Calculated properties

SrNi2ZnF8 in Cmmm, (010) slab, 10.5 Å thick film by DFT (PBEsol) -> magnetic moment 0.33 μB per atom
TaRhCoZn in F-43m by r2SCAN meta-GGA -> magnetic moment 0.25 μB per atom
Pd2Ni in C2/m, (100) surface, 9.8 Å film by HSE06 hybrid DFT -> magnetic moment 0.60 μB per atom
V2SnPtS7Te in Cm by r2SCAN meta-GGA -> magnetic moment 0.20 μB per atom
Ba2CoN2, (001) film, about 13 Å thick (on the ordered crystal's own axes), with O for the outermost N by DFT (PBEsol) -> magnetic moment 0.40 μB per atom
Nd2O2S in P-3m1, (10-11) slab, 9.0 Å thick film by DFT (PBEsol) -> magnetic moment 1.20 μB per atom
HfNb2TiO8 in Cmm2, (100) slab, 10.1 Å thick film by DFT (PBEsol) (remark: doubtful: the cell isn't fully relaxed) -> magnetic moment 0.08 μB per atom
KNaMnH6 in F-43m by DFT-LDA -> magnetic moment 0.33 μB per atom
Cs2NiCl5 in I4mm by vdW-DF2 -> magnetic moment 0.12 μB per atom
FeCu8 in I4/mmm, (100) surface, 7.6 Å film by r2SCAN meta-GGA (remark: not the ground state) -> magnetic moment 0.36 μB per atom
Ca2Pd4InSn, (10-10) thin film, approximately 8 Å thick, with Eu on the outermost Ca sites by HSE12s -> magnetic moment 0.91 μB per atom
MnAl in P4/mmm, (101) surface, 8.5 Å film by HISS -> magnetic moment 1.87 μB per atom
MnAsSe, (001) thin film, approximately 8 Å thick, indexed in the ordered unit cell, with Bi on the outermost As sites by DFT (PBEsol) -> magnetic moment 0.65 μB per atom
VAsTe in Immm by DFT (PBEsol) -> magnetic moment 0.23 μB per atom
Ir3Co in P-6m2 by HSE06 hybrid DFT -> magnetic moment 0.73 μB per atom
HfNbMn2 in P4/mmm, (110) slab, 4.3 Å thick film by DFT-LDA -> magnetic moment 0.58 μB per atom
U2PtC2 in I4/mmm, (110) slab, 9.8 Å thick film by r2SCAN meta-GGA -> magnetic moment 0.67 μB per atom
PaCl4 in I41/amd by LDA+SOC -> magnetic moment 0.08 μB per atom
LaScRu2O6 in R3 by OFR2 -> magnetic moment 0.20 μB per atom
Rh2Co3Ni in P3m1, (11-20) slab, 6.4 Å thick film by DFT (PBEsol) -> magnetic moment 1.14 μB per atom
VFe2Pt2, (001) film, about 8 Å thick ({110} on the underlying tetragonal axes), with Ir for the outermost Pt by DFT-LDA (remark: doubtful) -> magnetic moment 0.88 μB per atom
CoNi2B in Cmcm, (110) slab, 5.2 Å thick film by DFT (PBEsol) -> magnetic moment 0.42 μB per atom
VPd2 in Immm, (100) slab, 4.0 Å thick film by DFT (PBEsol) -> magnetic moment 0.26 μB per atom
CuFeSb in P4/nmm, (100) slab, 3.8 Å thick film by HSE06 hybrid DFT -> magnetic moment 1.13 μB per atom
Nb2MoCo in P4/mmm, (110) slab, 4.5 Å thick film by DFT (PBEsol) -> magnetic moment 0.00 μB per atom
Cu3GeO4 in Pmn21, (110) slab, 8.3 Å thick film by HSE06 hybrid DFT -> magnetic moment 0.12 μB per atom
RhCo2 in P4/nmm, (100) slab, 3.9 Å thick film by HSE06 hybrid DFT -> magnetic moment 1.70 μB per atom
MnV2S6 in C2/m, ultrathin sheet, layer count 2 by rVV10 (remark: doubtful) -> magnetic moment 0.10 μB per atom
ZrWCoSi2 in I-4m2 by HSE06 hybrid DFT -> magnetic moment 0.50 μB per atom
HfTa2Mn3 in P4/mmm, (110) surface, 6.5 Å film by HSE06 hybrid DFT -> magnetic moment 0.92 μB per atom
ErPdAsP in P4/nmm, (100) slab, 3.9 Å thick film by PBEsol+SOC -> magnetic moment 0.60 μB per atom
Fe6Co2PdPtNi2 in Cm by AM05 -> magnetic moment 1.71 μB per atom